DFT results

V4AgTe8 (I-4m2); PBEsol; DOS within ~0.4 eV of E_F 0.567 states/eV per atom; near-E_F spin polarization 19.10 %; largest local magnetic moment (spin contribution) 1.584 Bohr magnetons
LaPdAgAl2 (Cmme), Ga_Al (5-fold site), 1-in-12 replacement; PBEsol; DOS within ~0.4 eV of E_F 0.671 states/eV per atom
ordered NbSe1.5Te0.5 (P-6m2), Cl_Te, 1-in-6 replacement; HSE06+D3(BJ); DOS within ~0.4 eV of E_F 0.628 states/eV per atom
TaC (I4/mmm), with -1.6% equibiaxial strain applied parallel to (001); PBEsol; DOS within ~0.4 eV of E_F 0.300 states/eV per atom
RuNi6Cu (P4/mmm); r2SCAN; DOS within ~0.4 eV of E_F 0.967 states/eV per atom; near-E_F spin polarization -38.30 %; largest local magnetic moment (spin contribution) 1.586 Bohr magnetons
Pd13Te3 (Fd-3m), Se_Te (site 1 of 2), 1-in-6 replacement; HSE06; DOS within ~0.4 eV of E_F 0.442 states/eV per atom
Ba2Pt3 (C2/c), neutral V_Pt (site 2 of 2), 30 atoms per supercell; HISS; DOS within ~0.4 eV of E_F 0.250 states/eV per atom
Fe3Co3Pt2Ni2 (Pm); v2-sregTM; DOS within ~0.4 eV of E_F 0.765 states/eV per atom; near-E_F spin polarization -55.96 %; largest local magnetic moment (spin contribution) 2.842 Bohr magnetons
CaPt2AlGe (P4/nmm), Pb_Al, 10% Pb-doped; rev-vdW-DF2; DOS within ~0.4 eV of E_F 0.535 states/eV per atom
AgGa2Al5 (C2/m), Zn_Ag, 1-in-4 replacement; HSE12s; DOS within ~0.4 eV of E_F 0.306 states/eV per atom
Pd5InGe (P4/mmm); optB88-vdW; DOS within ~0.4 eV of E_F 0.389 states/eV per atom
CoPt3 (Pm-3m); HSE06; DOS within ~0.4 eV of E_F 0.549 states/eV per atom; near-E_F spin polarization -1.87 %; largest local magnetic moment (spin contribution) 2.508 Bohr magnetons [experiment: ordered moment = 1.64 μB (Cu3Au type, for Co, atomically ordered)]
ordered InP0.5As0.5 (P3m1), neutral In_As, 36 atoms per supercell; r2SCAN; DOS within ~0.4 eV of E_F 0.292 states/eV per atom
VNi (P4/nmm), Co_Ni, 1-in-16 replacement; AM05; DOS within ~0.4 eV of E_F 0.948 states/eV per atom
CaHfCu4Al2 (P-6m2), Ti substituting for Hf, 1 in 4; AM05; DOS within ~0.4 eV of E_F 0.460 states/eV per atom
TaNb4Se2S2 (C2/m); rMS-RPBEl; DOS within ~0.4 eV of E_F 0.503 states/eV per atom
CuMn2Ge2 (Pmma), neutral Cu_i, 30 atoms per supercell; HSE06; DOS within ~0.4 eV of E_F 0.328 states/eV per atom; near-E_F spin polarization -18.88 %; total spin moment m_s of the cell 38.87 Bohr magnetons; largest local magnetic moment (spin contribution) 3.738 Bohr magnetons
L12 Au3Cu, Ag_Au, 1-in-24 replacement; HSE06; DOS within ~0.4 eV of E_F 0.238 states/eV per atom
Ti2MoPd (Fm-3m); AM05; DOS within ~0.4 eV of E_F 0.596 states/eV per atom
Ca3Pt7Al2 (C2/m), neutral V_Ca (16-fold site), 36 atoms per supercell; r2SCAN+SOC (remark: doubtful: a label or description may not fit the structure that was computed); DOS within ~0.4 eV of E_F 0.437 states/eV per atom
IrPt7 (Fm-3m), neutral H_i, 32 atoms per supercell; r2SCAN; DOS within ~0.4 eV of E_F 1.384 states/eV per atom
L21 NbRu2Al, Ge_Al, 1-in-8 replacement; optB88-vdW; DOS within ~0.4 eV of E_F 0.305 states/eV per atom
ScHfZrZn3 (I4/mmm); r2SCAN+SOC; DOS within ~0.4 eV of E_F 0.637 states/eV per atom
ordered Hf0.25Zr0.75Co (Pmmm), neutral V_Zr (site 2 of 2), 32 atoms per supercell; r2SCAN; DOS within ~0.4 eV of E_F 0.894 states/eV per atom
TiMoCoAl (F-43m), Nb_Ti, 25% Nb-doped; TASK; DOS within ~0.4 eV of E_F 0.492 states/eV per atom; near-E_F spin polarization 14.47 %; total spin moment m_s of the cell 15.79 Bohr magnetons; largest local magnetic moment (spin contribution) 1.853 Bohr magnetons
ordered W0.5Mo0.5Ru3 (P-3m1), neutral Mo_Ru (next to 3 Mo, 8 Ru and 1 W), 48 atoms per supercell; PBEsol; DOS within ~0.4 eV of E_F 0.970 states/eV per atom
Pd20Te7 (R-3), Fe substituting for Pd (site 1 of 4), 1 in 20; rev-vdW-DF2; DOS within ~0.4 eV of E_F 0.509 states/eV per atom; near-E_F spin polarization -14.71 %; total spin moment m_s of the cell 3.164 Bohr magnetons; largest local magnetic moment (spin contribution) 2.858 Bohr magnetons
Ti5P3 (P63/mcm); HSE06; DOS within ~0.4 eV of E_F 0.617 states/eV per atom
Co2Al3Si (Fd-3m), neutral C interstitial, 24-atom cell; HSE06; DOS within ~0.4 eV of E_F 0.325 states/eV per atom
BaSrRhGe (R3m), neutral N_i, 28 atoms per supercell; PBEsol; DOS within ~0.4 eV of E_F 0.890 states/eV per atom
Fe3Rh4Cu (P4/mmm), Ni_Cu, 1-in-4 replacement; PBEsol; DOS within ~0.4 eV of E_F 1.053 states/eV per atom; near-E_F spin polarization -1.86 %; largest local magnetic moment (spin contribution) 3.193 Bohr magnetons
TaV2SnS8 (P2/m), Ga_V (site 2 of 2), 1-in-4 replacement; r2SCAN+D3(BJ)-ATM; DOS within ~0.4 eV of E_F 0.303 states/eV per atom; near-E_F spin polarization 74.27 %; total spin moment m_s of the cell 3.971 Bohr magnetons; largest local magnetic moment (spin contribution) 1.601 Bohr magnetons